Calculated properties

Mo$_2$Cr$_3$Fe in R$\bar{3}$m, pressurized to 12 GPa; PET-OMat-S (machine-learned potential); lowest optical-branch frequency at the BZ center (negative for an imaginary mode) 143.8 cm-1